DFT results

α-quartz SiO<sub>2</sub> [No. 154], Li<sub>i</sub>-B<sub>Si</sub>, charge 0, C1 but nearly C2 symmetry, local vibrational mode: the 2nd highest of 4, mostly of atoms other than the defect's B, in a phonon gap by r2SCAN (remark: its lab check passed, but had no case like this) → harmonic wavenumber 961 cm⁻¹
pristine Si(001)(2×1), band of the bend of SiH bonded to C and two Si (mixed with the skeletal bend at C bonded to four Si; C-Si stretch of SiH bonded to C and two Cl; the higher in wavenumber of 2 such; one mode per cell) at the reacting site after the step SiH2Cl2(g) → SiHCl2* + H* (at the two atoms of one dimer (bare Si and bare C)), simulation cell of 2.4 nm² by PBEsol (remark: the product may have lower forms) → harmonic wavenumber 708 cm⁻¹